Simulation summary

non-defect In-O bond near the interface of a-In<sub>3</sub>GaZn<sub>2</sub>O<sub>8</sub> covered by a-Al<sub>2</sub>O<sub>3</sub>, 3.3 Å into the amorphous In3GaZn2O8 from interface 2, total charge 0, reaction: among the atoms of In-O + HF, a step that breaks Zn-O and O-H and forms Zn-O, Zn-O and O-H | r2SCAN meta-GGA (remark: one path at one site in one model; not checked against measurements) | energy change from the isolated neutral site and gaseous HF to the initial state: -0.84 eV | final-state energy relative to the isolated neutral site and gas-phase HF: -1.17 eV
wurtzite-type ZnO with cadmium substituted on 25% of the cation sites, (0001) film at -2% biaxial strain, one quasi-random Zn36Cd12O48 cell | r2SCAN+rVV10 | ECN of Zn: 4.0 | average bond length of Zn: 1.961 Å | ECN of Cd: 4.0 | average bond length of Cd: 2.165 Å | ECN of O: 3.8 | average bond length of O: 1.992 Å
m-hafnium(IV) oxide, fluorine-nitrogen pair (F<sub>O</sub>–N<sub>O</sub>), charge -1, spin 1/2, on the O site with 4 Hf at a mean 2.20 Å and the O site with 3 Hf at a mean 2.08 Å, about C1 symmetry, nucleus: Hf with 6 O at 2.07 to 2.28 Å and 1 F at 2.17 Å, with the most spin | DD-PBE0 on HSE06 geometries (remark: hardly checked against measurements for such a metal; the orbital term is left out, and may be large; the isotropic part lacks core polarization) | ¹⁷⁷Hf Fermi contact hyperfine interaction: -10.3 MHz | ¹⁷⁷Hf anisotropic hyperfine parameter b (A∥ = a + 2b): 7.61 MHz
TaI<sub>5</sub> + Al(C<sub>2</sub>H<sub>5</sub>)<sub>3</sub> → Ta(C<sub>2</sub>H<sub>5</sub>)I<sub>4</sub> + Al(C<sub>2</sub>H<sub>5</sub>)<sub>2</sub>I (gas-phase ligand exchange) | ωB97M-V//ωB97X-D3(BJ) (remark: not checked against measurements) | 298 K reaction enthalpy: -58.1 kJ/mol | Δ<sub>r</sub>G(100 °C, 1 bar): -62.5 kJ/mol | Δ<sub>r</sub>G(200 °C, 1 bar): -64.2 kJ/mol | Δ<sub>r</sub>G(300 °C, 1 bar): -65.9 kJ/mol | Δ<sub>r</sub>G(400 °C, 1 bar): -67.7 kJ/mol
ion-pair production in the gas phase (e + TiCl(OH)<sub>3</sub> → Ti(OH)<sub>3</sub>⁺ + Cl⁻ + e) | ωB97M-V//ωB97X-D3(BJ) (remark: not checked against measurements) | reaction threshold energy from thermochemistry at 0 K: 7.94 eV
dissociative electron capture by gaseous CoF<sub>4</sub> to give CoF<sub>3</sub>⁻ and atomic fluorine | ωB97M-V//ωB97X-D3(BJ) (remark: not checked against measurements) | reaction threshold energy from thermochemistry at 0 K: -2.35 eV
β-gallium sesquioxide (C2/m), missing gallium atom, charge +2, spin 3/2, on the Ga site with 4 O at a mean 1.84 Å, about C1 symmetry, nucleus: O with 3 Ga at 1.87 to 2.01 Å, 4.83 Å from the atom with the most spin, mean of 2 alike | PBEsol on HSE06 geometries (remark: a lower, rearranged state exists; the state is in doubt; the ground state is unsure) | isotropic ¹⁷O HFCC: -8.60 MHz | ¹⁷O dipolar hyperfine coupling T (A∥ = a<sub>iso</sub> + 2T): -21.4 MHz | quadrupolar coupling constant χ of oxygen-17: -3.58 MHz | integrated spin magnetization in the atom's Voronoi volume: 0.413 electrons
GaN (gallium mononitride), vacancy-hydrogen pair (v<sub>N</sub>–H<sub>i</sub>), charge +2, C3v symmetry, local vibrational mode: the highest of 2, 2-fold degenerate | r2SCAN meta-GGA (remark: the H fills the vacancy; may lie within the host's longitudinal optical band) | fraction of the mode's kinetic energy localized on the defect's H atom: 0.47 | mode kinetic energy fraction on the larger contributor of 2 nearby N atoms: 0.04 | fraction of the mode's kinetic energy on a nearby N atom (smaller contribution of 2 such atoms): 0.04
formation of CHNC* and H* from adsorbed CH<sub>2</sub>NC on (010)-oriented ScSi with Sc/Si surface termination (Miller indices for c < a < b) | harmonic transition-state theory on r2SCAN+rVV10//rev-vdW-DF2 (remark: the same calculation in rev-vdW-DF2 missed its lab check on barriers) | log10 of the forward rate coefficient in s⁻¹ at 200 °C: 2.3 | log10 of the forward rate coefficient in s⁻¹ at 300 °C: 4.2 | log10 of the forward rate coefficient in s⁻¹ at 400 °C: 5.5
Co at the Cu(111)/N-terminated wurtzite AlN(000-1) coincidence interface, one solute atom per 0.72 nm², matched at 13:9 surface cells, rotated by 13.9°, AlN strained by -2.2% and -2.2% | r2SCAN meta-GGA (remark: this method missed its lab check; an idealized interface, with no sites tried inside the AlN; the fracture surfaces are metastable; the conductor would break within itself first; includes a transfer of charge that parted faces wouldn't have) | ΔW<sub>sep</sub> per solute atom (Rice-Wang), solute on the AlN fracture surface, negative for embrittlement: -1.36 eV | ΔW<sub>sep</sub> (solute on the AlN fracture surface): -0.30 J/m2
decomposition of adsorbed CH<sub>3</sub>C(CH<sub>2</sub>)N to adsorbed CH<sub>3</sub>CN and adsorbed CH<sub>2</sub> on the Cu(111) surface | RPBE//rev-vdW-DF2 (remark: not checked against measurements) | energy change of the surface reaction, each species adsorbed on its own: 0.74 eV
e + FeI(CO)<sub>4</sub> → I + Fe(CO)<sub>4</sub>+ + 2e (dissociative ionization, gas phase) | r2SCAN-D4//ωB97X-D3(BJ) (remark: not checked against measurements; a ground state's spin is unsure) | reaction threshold energy from thermochemistry at 0 K: 9.93 eV
gas-phase dissociative ionization e⁻ + GeMe3(NH2) → GeMe3⁺ + NH2 + 2 e⁻ | B2GP-PLYP-D3(BJ)//ωB97X-D3(BJ) (remark: not checked against measurements) | reaction threshold energy from thermochemistry at 0 K: 10.03 eV
an extra Ir atom in amorphous Ti42C17N41, relaxed from the largest voids, mean over sites | r2SCAN meta-GGA (remark: this method missed its lab check; a learned potential made the glass; single hops understate the barrier to diffusion) | lowest single-hop migration barrier: 1.38 eV | solution energy at the transition state of the lowest-barrier hop (bulk Ir reference): 2.10 eV
the aqueous cleavage of the Si-O bond of SiF3-OSi(CH3)3 (a cluster model of a silylated oxide or low-k film) by HF with H3O⁺, 3 further explicit waters, etchant at 1 mol/L, its parts already together, associative path | B3LYP-D4/C-PCM (remark: this method missed its lab check) | Gibbs free energy increase at 25 °C between the two points that define the ωB97M-V barrier: 53.4 kJ/mol
cyclo[CCHCHCHCH] adsorbed on Al-terminated γ-TiAl(110) | rev-vdW-DF2 (remark: this method missed its lab check) | formation energy with CH<sub>4</sub>(g) and H<sub>2</sub>(g) as reference states: 5.81 eV
gas-phase reaction CuCp + H2O → Cu(OH) + CpH | r2SCAN-D4//PBE0-D3(BJ) (remark: not checked against measurements; the saddle lies below the separated products; the barrier from the reactants' complex may be much higher) | enthalpy of activation at 298 K (one step, relative to separated reactants): -31.1 kJ/mol
CCHCH<sub>2</sub>CHCCH<sub>2</sub>CH<sub>2</sub>CHO* + O* → CCHCH<sub>2</sub>CCCH<sub>2</sub>CH<sub>2</sub>CHO* + OH* on Ru(0001) | harmonic transition-state theory on rev-vdW-DF2 (remark: this method missed its lab check on barriers) | lg(k<sub>f</sub>/s⁻¹) at 200 °C, site-normalised, unit coverages: -0.5 | lg(k<sub>f</sub>/s⁻¹) at 300 °C, site-normalised, unit coverages: 1.9 | lg(k<sub>f</sub>/s⁻¹) at 400 °C, site-normalised, unit coverages: 3.6 | log10 k<sub>b</sub> (s⁻¹ per site, unit coverages) at 300 °C: 1.8
gas-phase ion-pair formation e⁻ + MoOCl(NEtMe) → MoCl(NEtMe)⁺ (rearranged) + O⁻ + e⁻ | ωB97M-V//ωB97X-D3(BJ) (remark: not checked against measurements; a ground state's spin is unsure) | reaction threshold energy from thermochemistry at 0 K: 11.67 eV
CH2CHCHCH2 adsorbed on Si-terminated C54-TiSi2(111) | rev-vdW-DF2 (remark: this method missed its lab check on binding energies) | harmonic Gibbs free energy of adsorption at 10 Pa and 200 °C: 0.14 eV | harmonic Gibbs free energy of adsorption at 10 Pa and 300 °C: 0.42 eV | harmonic Gibbs free energy of adsorption at 10 Pa and 400 °C: 0.69 eV
near-interface Si dangling bond (back bonds: 2 Si, 1 O) in HfO<sub>2</sub> on Si(001), 0.4 Å into the Si from interface 1, the upper (001) face of Si against HfO2, total charge 0, reaction: Si-H → bare Si + H on a nearby anion | HISS + transition-state theory with a kT/h prefactor (remark: one path at one site in one model; the same calculation in HSE06 missed its lab check) | log10(k<sub>forward</sub> [s⁻¹]), ZPE included, at 125 °C: -10.9 | log10(k<sub>forward</sub> [s⁻¹]), ZPE included, at 400 °C: -0.9
stepped H-covered Si(001)-(2×1) with SB steps of the rebonded type, reaction H* + H* → H2(g) (recombinative desorption) at the two atoms of the upper terrace's last dimer (Ge-H and Ge-H), 4.73 nm² cell | rev-vdW-DF2//r2SCAN+rVV10 (remark: not checked against measurements) | reaction energy ΔE<sub>r</sub> to the isolated products: 1.11 eV | reaction energy ΔE before by-product desorption, products adsorbed: 1.05 eV | energy of desorption of the gaseous product: 0.06 eV
Si<sub>4</sub>O<sub>5</sub>N<sub>2</sub> (amorphous), reaction Si-O + H2O → Si-OH + H-O of one molecule with one Si-O bond, at one 1.62 Å bond picked as typical, with the attacked Si bonded to 3 O and 1 N, and the leaving O to 2 Si at an angle of 124° to the bond | r2SCAN+rVV10 (remark: barely checked against measurements; a learned potential made the glass; probably about 0.2 eV too low, to judge by coupled cluster on molecules; the attacked bond doesn't fully break; a higher saddle may lie on the way) | transition-state energy relative to the gas-phase molecule and pristine glass: 1.31 eV | energy barrier relative to the most stable pre-reaction complex at the bond: 1.87 eV
amorphous Si3N4 with 4.3 NH2 and 4.3 NH per nm², reaction NH2* + PhSH → SPh* + NH3 (PhSH = benzenethiol), 1.16 nm² cell | rev-vdW-DF2//r2SCAN+rVV10 (remark: not checked against measurements; its edge-sharing tetrahedra may be unusually reactive; one patch of a glass that a learned potential made; the slab has a lower form) | energy of the adsorbed products relative to the separated reactants: -0.33 eV | overall energy change of reaction from isolated reactants to isolated products: -0.18 eV | energy required to desorb the gaseous product: 0.14 eV